{"compound": "bare Si(100), with buckled dimers (p(2×2))", "system": "surface Si atom (bonded to 3 Si, and to Ti of the adsorbate; 0.1 Å below the adsorbate-free surface's top heavy atom; one of 2 alike) beside intact adsorbed Ti(NMe2)4, coverage 0.85 per nm²", "method": "HSE06 ΔSCF on r²SCAN+rVV10 geometries", "remark": "its lab check passed, but had no case like this; partly dissociated, with a bond stretched by over 18%", "core-level Si 2p3/2 binding energy (from the vacuum level of the adsorbate-free surface, calibrated to one measured line) [eV]": 103.72, "core-level Si 2p3/2 binding-energy shift (relative to the substrate's own line) [eV]": -0.58}